{"compound": "tetragonal Pd2Au3In3", "space_group": "P4/mmm, tetragonal", "method": "r2SCAN+rVV10", "calculated band gap [eV]": 0.00}
{"compound": "orthorhombic NaTaWO6", "space_group": "Imma, orthorhombic", "method": "DFT-r2SCAN", "volume [Å³ per atom]": 15.4}